zincblende AlSb, bromine dopant on an antimony site (Br_Sb), substitution level 1/16 | mBEEF | total spin magnetic moment of the cell: 0.000 μB | maximum atom-resolved spin moment: 0.000 μB
Al₆C₃N₂ (R3̄m), rhenium dopant on an aluminum site (Re_Al) (next to 1 N), substitution level 1/24 | HSE06 (remark: doubtful) | total spin magnetic moment of the cell: 0.498 μB | maximum atom-resolved spin moment: 0.041 μB
PbBi₃Fe₃TiO₁₂ (P1), neutral oxygen vacancy (V_O) (site 12 of 12), 40-site supercell | r2SCAN (remark: not the ground state) | total spin magnetic moment of the cell: 28 μB | maximum atom-resolved spin moment: 3.794 μB
Cd4Zn4SSe7 (Pm), Tl substituting for Cd (site 4 of 4), 1 in 8 | HLE16 (remark: doubtful: the moment doesn't fit the electron count, so bands are partly filled on this k-mesh) | total spin magnetic moment of the cell: 0.783 μB | maximum atom-resolved spin moment: 0.162 μB
4H-ZnS, titanium dopant on a zinc site (Ti_Zn) (site 2 of 2), substitution level 1/16 | PBEsol | total spin magnetic moment of the cell: 1.938 μB | maximum atom-resolved spin moment: 1.319 μB
ZrIrCoZn (F4̄3m), platinum dopant on an iridium site (Pt_Ir), substitution level 1/8 | PBEsol (remark: doubtful) | total spin magnetic moment of the cell: 0.259 μB
FeZnSnO₄ (Imma), neutral iron on the tin site (Fe_Sn), 28-site supercell | HISS | total spin magnetic moment of the cell: 22 μB | maximum atom-resolved spin moment: 3.936 μB
BaSi4O9 (P-6c2), Au substituting for Si (6-fold site), 1 in 8 | LDA | total spin magnetic moment of the cell: 1 μB | maximum atom-resolved spin moment: 0.407 μB
Ag2IrF6 (P-31m), Pb substituting for Ag, 16.7% Pb | r2SCAN | total spin magnetic moment of the cell: 2 μB | maximum atom-resolved spin moment: 0.384 μB
Sr2CuB2O6 (P21/c), neutral O vacancy (site 1 of 3), 44-atom cell | r2SCAN | total spin magnetic moment of the cell: 2 μB | maximum atom-resolved spin moment: 0.659 μB
Mg₂Ag₄Ga₂OF₁₃ (Pm), pair arrangement: intermediate | r2SCAN | total spin magnetic moment of the cell: 2 μB | maximum atom-resolved spin moment: 0.452 μB | binding energy E_b of the defect pair (negative for attraction): -0.106 eV
VSbO₅ (C2/c), neutral vanadium vacancy (Vac_V), 28-site supercell | r2SCAN+D3(BJ)-ATM | total spin magnetic moment of the cell: 3 μB | maximum atom-resolved spin moment: 0.830 μB
TiVO3 (R-3), Zr substituting for Ti, 1 in 8 | N12 | total spin magnetic moment of the cell: 0.000 μB | maximum atom-resolved spin moment: 1.969 μB
MgH₂OCl₂ (Pnma), selenium dopant on a chlorine site (Se_Cl) (4-fold site), 12.5% Se-doped | PBEsol (remark: doubtful: the moment doesn't fit the electron count, so bands are partly filled on this k-mesh) | total spin magnetic moment of the cell: 0.668 μB | maximum atom-resolved spin moment: 0.361 μB
YHBrI (R3m), neutral yttrium interstitial (Yᵢ), 28-site supercell | MS0 | total spin magnetic moment of the cell: 3 μB | maximum atom-resolved spin moment: 0.792 μB
Hf₂ZrTi₅N₈ (R3m), chromium dopant on a titanium site (Cr_Ti) (site 4 of 5), 20% Cr-doped | HSE06 | total spin magnetic moment of the cell: 2.267 μB | maximum atom-resolved spin moment: 2.354 μB
MnHfAs₂O₈ (I4̄m2), neutral oxygen vacancy (V_O) (3-fold site), 36-site supercell | r2SCAN (remark: not the ground state) | total spin magnetic moment of the cell: 15 μB | maximum atom-resolved spin moment: 4.433 μB
CsH (P6̄m2), neutral cesium vacancy (V_Cs), 36-site supercell | WC (remark: doubtful: the moment doesn't fit the electron count, so bands are partly filled on this k-mesh) | total spin magnetic moment of the cell: 0.500 μB | maximum atom-resolved spin moment: 0.031 μB
ZrGeO4 (I41/a), Li substituting for Ge, 1 in 10 | rVV10 | total spin magnetic moment of the cell: 3 μB | maximum atom-resolved spin moment: 0.402 μB
HfCl2Br2 (P2/c), V substituting for Hf, 1 in 6 | r2SCAN+D3(BJ) | total spin magnetic moment of the cell: 1 μB | maximum atom-resolved spin moment: 1.073 μB
La₂Zr₂GeO₉ (C2/m), nitrogen dopant on an oxygen site (N_O) (site 3 of 7), substitution level 1/18 | PBEsol | total spin magnetic moment of the cell: 1 μB | maximum atom-resolved spin moment: 0.552 μB
Li2AgMnCl6 (P1), neutral Li vacancy (site 2 of 2), 30-atom cell | PBEsol | total spin magnetic moment of the cell: 11 μB | maximum atom-resolved spin moment: 3.554 μB
Sn₃SeTe₂ (P3̄m1), chlorine dopant on a selenium site (Cl_Se), substitution level 1/4 | r2SCAN+rVV10 (remark: doubtful: the moment doesn't fit the electron count, so bands are partly filled on this k-mesh) | total spin magnetic moment of the cell: 0.554 μB | maximum atom-resolved spin moment: 0.026 μB
bridgmanite (MgSiO₃), bismuth dopant on a magnesium site (Bi_Mg), substitution level 1/8 | r2SCAN | total spin magnetic moment of the cell: 1 μB | maximum atom-resolved spin moment: 0.214 μB
L12 Ni3Fe (Pm-3m), Mg substituting for Ni, 1 in 24 | r2SCAN (remark: doubtful) | total spin magnetic moment of the cell: 40.13 μB
Ruddlesden–Popper Sr₃V₂O₇, scandium dopant on a strontium site (Sc_Sr) (9-fold site), substitution level 1/12 | HSE03 | total spin magnetic moment of the cell: 9 μB | maximum atom-resolved spin moment: 1.505 μB
Cs2GeCl5Br (I4mm), Te substituting for Br, 1 in 4 | r2SCAN | total spin magnetic moment of the cell: 1 μB | maximum atom-resolved spin moment: 0.491 μB
hexagonal perovskite Ba₅Ta₄O₁₅, phosphorus dopant on an oxygen site (P_O) (site 1 of 3), substitution level 1/15 | LDA (remark: doubtful) | total spin magnetic moment of the cell: 0.046 μB | maximum atom-resolved spin moment: 0.014 μB
delafossite AgAlO₂ (R3̄m), tantalum dopant on a silver site (Ta_Ag), substitution level 1/7 | LDA (remark: doubtful: the moment doesn't fit the electron count, so bands are partly filled on this k-mesh) | total spin magnetic moment of the cell: 1.704 μB | maximum atom-resolved spin moment: 0.768 μB
BiSBr (P2₁/m), neutral bismuth vacancy (V_Bi), 24-site supercell | r2SCAN+D3(BJ) | total spin magnetic moment of the cell: 1 μB | maximum atom-resolved spin moment: 0.292 μB
delafossite CuGaO₂ (R3̄m), phosphorus dopant on a copper site (P_Cu), 14.3% P-doped | PBEsol (remark: doubtful: the moment doesn't fit the electron count, so bands are partly filled on this k-mesh) | total spin magnetic moment of the cell: 0.545 μB | maximum atom-resolved spin moment: 0.084 μB
Ge₅Si₅C₂ (P3m1), neutral silicon vacancy (V_Si) (next to 3 C and 1 Ge), 36-site supercell | HSE06 (remark: doubtful) | total spin magnetic moment of the cell: 0.500 μB | maximum atom-resolved spin moment: 0.052 μB